First-principles data

Compound; Case; Functional; Remark; Ca segregation energy relative to the film center, negative when favorable [eV per Ca]
vacuum-separated ZrO₂ (-111) slab containing 6 cation layers and constructed from the monoclinic structure (space group P21/c); bare, doped with 1 Ca for Zr and 1 O vacancy per 44 Å² cell, dopants in the outermost cation layer; r2SCAN on r2SCAN+rVV10 geometries; the same calculation in r2SCAN+rVV10 missed its lab check; -1.966